Simulation summary

HSE06 gives an O vacancy near the interface of HfO2/SiO2 on Si(001) (model 2) (in amorphous HfO2, 4.6 Å away from interface 3, which is the second interface between SiO2 and HfO2, with 3 bonds to Hf) (remark: one site in one model) a total spin moment in charge state +2 of 0.00 μ_B and a smallest Hf-Hf interatomic distance across the vacant site (charge state +2) of 3.81 Å.

LAK on r2SCAN geometries predicts that an O atom (bonded to 2 In and 1 Ga at 1.82 to 2.27 Å) in amorphous 3:2:1 indium-gallium-zinc oxide (melt-quench model no. 6, without defects) (remark: such values missed their lab check; a learned potential made the glass) has a nuclear quadrupole coupling constant C_Q of ¹⁷O of 4.86 MHz.

r2SCAN predicts that a Si dangling bond (backed by three Si, a model of the Pb1 centre) near the interface of SiO2 on (001) silicon (model 3) (1.0 Å into the Si from interface 1, total charge -1, reaction: Si-H → H in one of that atom's back bonds) (remark: one path at one site in one model; a carrier stays in the bands, so the reacting atoms have another charge; the same calculation in HSE06 missed its lab check) has an activation energy of the forward reaction of 1.92 eV, an E_a,rev of 0.04 eV and an E_FS − E_IS of 1.87 eV.

TASK gives V_O near the orthorhombic HfO2(100)/amorphous Al2O3 interface (d = 0.1 Å from interface 2 into the orthorhombic HfO2 layer, nearest neighbours 1 Al, 2 Hf) (remark: one site in one model; the same calculation in HSE06 missed its lab check) a (+2/0) charge transition level above the VBM of orthorhombic HfO2 of 3.77 eV.

harmonic transition-state theory on RPBE//rev-vdW-DF2 gives the surface reaction Al(CH3)3_ads → Al(CH3)2_ads + CH3_ads on Mo(110) with a Cl precoverage of 5.3 × 10¹⁴ atoms/cm² (1.12 nm² of surface per periodic cell) (remark: the layer rearranges into a higher form than its reference, and a lower one may exist; may be too fast, as any rise to the separated fragments isn't counted) a log10(reaction probability per collision from the gas) at 300 °C, site blocking by the layer ignored of -11.5.

PBEsol ΔSCF on r2SCAN geometries predicts that W on Ga's site in zinc-blende GaP (F-43m) (charge -1, atom: Ga with 4 P at 2.36 to 2.37 Å, 3.9 Å from the defect) (remark: such values missed their lab check, which had only other elements; one k-point can split like atoms by about 0.3 eV) has a Ga 2p core-level binding energy shift from the defect-free crystal of -0.47 eV.

a mean-field microkinetic model on optB88-vdW//rev-vdW-DF2 (worse than guessing on published processes) gives thermal ALD of NiSi on Ni/Si-terminated NiSi(111) from Ni(dmap)2, then SiH3N(CH3)2 (doses: 10 Pa for 2 s then 100 Pa for 10 s, with 5 s purges, dmap: 1-dimethylamino-2-propoxide) (remark: this model missed its lab check; the precursor already loosens a ligand as it lands; the model has no sink for the precursor's carbon, so any that stays limits growth; saturation is unsure, as dense layers rebuild the surface; no growth of NiSi, with solid SiO2 favoured; that may be false, as this functional puts deposition too far uphill) a net growth per cycle of silicon at a deposition temperature of 300 °C of 0.00 atoms/nm².

r2SCAN gives the Li_Ga–Fe_Ga pair in wurtzite gallium nitride (P63mc) (charge -2, Cs symmetry, local vibrational mode: the 4th highest of 9, in a phonon gap) a proportion of the vibrational mode's kinetic energy localised on the lithium of the defect of 0.47, a kinetic energy distribution (KED) fraction for the more strongly contributing of 2 N atoms located 2.02 Å from the defect Li of 0.29, a KE(N)/KE(mode) for N at 2.02 Å from defect Li (lower ratio of 2 such atoms) of 0.08, a mode kinetic energy fraction on N at 2.03 Å from the defect's Li of 0.03 and an angle of the mode eigenvector to the crystallographic c axis at the defect's lithium atom of 47 deg.

r2SCAN+rVV10//rev-vdW-DF2 predicts that the reaction 2 Ni(acac)2(g) + 7/2 [Al(N(CH3)2)3]2(g) + 13/2 H2(g) → Ni2Al3(s) + 4 Al(N(CH3)2)2(acac)(g) + 13 HN(CH3)2(g) (acac: acetylacetonate) (remark: this method missed its lab check, putting depositions too far uphill) has a ZPE-uncorrected reaction energy (electronic energies only) of -1.60 eV, a thermodynamic driving force as ΔG of reaction at 200 °C, each gas at 1 bar of -6.41 eV, a thermodynamic driving force as ΔG of reaction at 300 °C, each gas at 1 bar of -7.58 eV and a thermodynamic driving force as ΔG of reaction at 400 °C, each gas at 1 bar of -8.71 eV.

r2SCAN on r2SCAN+rVV10 geometries gives the reaction Ge-O + CH3OH → Ge-OCH3 + H-O of one molecule with one Ge-O bond in amorphous GeO2 (at the bond with the lowest transition state found) (remark: barely checked against measurements; a learned potential made the glass; probably about 0.2 eV too low, to judge by coupled cluster on molecules; the attacked bond doesn't fully break) an activation energy relative to the molecule's lowest-energy state next to the bond of 0.54 eV.

r2SCAN predicts that an extra C atom in amorphous MoN (in one cell, at the highest saddle of the easiest endless path, with nearby atoms Mo 1.91, N 1.95, Mo 2.07, Mo 2.22 Å away) (remark: a learned potential made the glass) has a lowest (imaginary) vibrational frequency of C in the frozen host, of three modes of 341 1/cm, a partial-Hessian vibrational frequency (only the C atom displaced, middle of three modes) of 397 1/cm and a C vibrational frequency (frozen host, highest of three modes) of 798 1/cm.

HSE06 predicts that the V_In–Zn_In pair in bixbyite indium oxide (In sites: CN = 6 to O, d_avg = 2.18 Å, and CN = 6 to O, d_avg = 2.19 Å, M = 3 μB (q = +1), 2 μB (q = 0)) (remark: the same atoms are lower as another defect; the spin is unsure) has a ΔQ (+1/0) of 2.90 amu^½ Å and a largest atomic displacement between the +1 and 0 charge states of 0.16 Å.

r2SCAN molecular dynamics gives a recoiling Si atom in SiC (P63mc) (4H polytype, on one of the polytype's inequivalent sites, bonded to 4 C, 192-atom cell at 0 K, kicked about 3° off [11-20], 37° from pointing at a bonded neighbour, on a line that passes 0.2 Å from the Si atom 3.1 Å ahead) a maximum PKA displacement at a recoil energy of 35.7 eV of 2.40 Å, a maximum PKA displacement at a recoil energy of 42.8 eV of 2.76 Å, a maximum PKA displacement at a recoil energy of 51.4 eV of 3.47 Å, a maximum PKA displacement at a recoil energy of 56.3 eV of 4.05 Å and a maximum PKA displacement at a recoil energy of 61.6 eV of 3.87 Å.

LDA + Kubo-Greenwood on PBEsol geometries predicts that randomly located carbon interstitial defects (C_i) in niobium (Im-3m) (defect-to-lattice-site ratio 6.0:100, frozen ions, orientationally averaged) (remark: not checked against measurements) has a residual electrical resistivity of 27.8 micro-ohm cm and a ρ_res/c (c = defect concentration) of 4.6 μΩ cm per % of sites.

HSE06 on r2SCAN geometries gives an O atom (neighbours Ga at 1.86 Å (which has 4 O), Zn at 2.08 Å (4 O), In at 2.22 Å (4 O), In at 2.31 Å (6 O); 4.06 Å from the defect) at an O vacancy holding one H (charge 0; as H on metal; the missing O was bonded to 1 In and 3 Zn; nearest metals Zn at 1.8 Å, Zn at 2.3 Å, Zn at 2.3 Å, In at 3.1 Å and Zn at 3.6 Å) in amorphous 2:1:2 indium-gallium-zinc oxide (remark: a learned potential made the glass; this form is never the stable one in HSE06) a s-like net spin within the atom's PAW radius of 0.005 electrons and a l = 1 projected spin population in the atom's PAW augmentation sphere of 0.051 electrons.

optB88-vdW//rev-vdW-DF2 predicts that atomic H adsorbed on Si-terminated Mo3Si(110) precovered with 3.7 N(CH3)2 per nm² (1.35 nm² cell) (remark: the same calculation in rev-vdW-DF2 missed its lab check on clean surfaces; the search may have missed a lower arrangement of the layer) has a formation energy with H2(g) as the reference state of -0.05 eV and a ΔE_ads relative to the clean surface (positive = weaker adsorption) of -0.03 eV.

HSE06 predicts that C on O's site with added H near the interface of amorphous HfO2 on amorphous InGaZn4O7 (3.7 Å into the amorphous InGaZn4O7 from interface 1) (remark: one site in one model; includes a wider rearrangement of the stack; an unsure charge correction; not checked against measurements) has a H binding energy at fixed charge state q = +4 (free-atom reference, positive = bound) of 0.74 eV.

r2SCAN+rVV10 gives the removal of one surface atom as AuO(g) on O-covered Au(111) at a coverage of 4.6 O atoms/nm², starting from the clean surface (simulation cell with a 0.87 nm² cross-section parallel to the surface) (remark: not checked against measurements; a rebuilt layer, which a real surface needn't reach; an upper bound) a removal energy of the most easily removed site found, with surface species providing any ligands of 4.32 eV.

optB88-vdW on rev-vdW-DF2 geometries predicts that an ordered monolayer of the amine C8H19N (R-NH2 → RNH2*, R = octyl) on bare CoSi2(111), ending in a Si-Co-Si trilayer (5.47 × 10¹⁴ molecules/cm², 2 per cell) (remark: not checked against measurements; noisy by about 0.05 eV) has a WF of the uncoated surface of 5.31 eV.

optB88-vdW//rev-vdW-DF2 gives CHCHCHCHCCH2C* → CHCCHCHCCH2C* + H* on Ir(100) (remark: the same calculation in rev-vdW-DF2 missed its lab check) an activation barrier relative to the adsorbed reactant of 0.12 eV.

G0W0@ωB97X-D3(BJ)//ωB97X-D3(BJ) gives gaseous SiH3(NEtMe) (name: (ethylmethylamino)silane) (remark: not checked against measurements) a vertical ionization energy from occupied level 11 (counted from the HOMO, degenerate levels as one) of 20.1 eV, a vertical ionization energy from occupied level 12 (counted from the HOMO, degenerate levels as one) of 22.0 eV, a vertical ionization energy from occupied level 13 (counted from the HOMO, degenerate levels as one) of 24.1 eV and a vertical ionization energy from occupied level 14 (counted from the HOMO, degenerate levels as one) of 27.9 eV.

LC-ωPBE-D3(BJ)/SMD//B3LYP-D4 predicts that the reaction of SiHF2-SiH3 with H2O2/HF in water (Si-Si bond oxidation, silicon cluster model) (stepwise oxidation by 1 molar preassociated etchant with 3 added explicit waters) (remark: this method missed its lab check; in ωB97M-V/SMD it lies below a neighboring minimum, so is no barrier from that side) has a Gibbs free energy of the first transition state (Si-O bond formation and H transfer) relative to the separated reactants at 25 °C of 36.4 kJ mol⁻¹.

HSE06 gives an O atom (bonded to 1 N at 1.31 Å and 1 Al at 1.80 Å with an angle of 125°; bonded to the added N; 2.8 Å into the amorphous Al2O3 from the interface) at an O vacancy with added N (charge +4; spin moment 1 μB; 1.5 Å into the amorphous Al2O3 from the interface) in a stack of amorphous Al2O3/amorphous InGaZnO4 heterostructure (remark: one small model of the interface; includes a wider rearrangement of the stack; an unsure alignment; atoms move off their sites) a ground-state IAO charge of O of -0.45 e.

B2GP-PLYP-D3(BJ)//ωB97X-D3(BJ) gives the gas-phase dissociative electron attachment e⁻ + BMe2(hfac) → BMe(hfac) + CH3⁻ (hfac: hexafluoroacetylacetonato) (remark: not checked against measurements) an E_th (thermochemical, 0 K) of 1.73 eV.